Calculated properties

* KMnTiSe₃ (#2): DFT-r2SCAN E_hull 40 meV atom⁻¹, E_coh per atom 3.99 eV atom⁻¹, ρ 4.27 g/cm3